Simulation summary

r2SCAN run on β-silicon nitride (P6₃/m, hexagonal), Si-site C adjacent to Si-site Mg, q = -2 (remark: such values missed their lab check) finished: N 1s initial-state CLS (binding-energy scale, perfect-crystal reference) of one atom at a distance of 0.9 Å from the defect centre = -0.98 eV, N 1s initial-state CLS (binding-energy scale, perfect-crystal reference) of one atom at a distance of 2.1 Å from the defect centre = 0.32 eV, N 1s initial-state CLS (binding-energy scale, perfect-crystal reference) of one atom at a distance of 2.4 Å from the defect centre = -2.55 eV, Si 2p initial-state CLS (binding-energy scale, perfect-crystal reference) of one atom at a distance of 2.5 Å from the defect centre = -0.73 eV, Si 2p initial-state CLS (binding-energy scale, perfect-crystal reference) of one atom at a distance of 2.6 Å from the defect centre = -1.08 eV, N 1s initial-state CLS (binding-energy scale, perfect-crystal reference) of one atom at a distance of 2.6 Å from the defect centre = -3.06 eV